DFT results

formula & symmetry & theory & calculated band gap with SOC [eV] \\
\hline
Ti6PtBi & Pm-3 & r2SCAN meta-GGA & 0.00 \\
HfTaCAs & P$\bar{3}$m1 & r2SCAN meta-GGA & 0.00 \\
Sc$_2$BiSb & R$\bar{3}$m & HSE06 hybrid DFT & 0.00 \\
Hf$_4$SnC$_3$ & P6$_3$/mmc & r2SCAN meta-GGA & 0.00 \\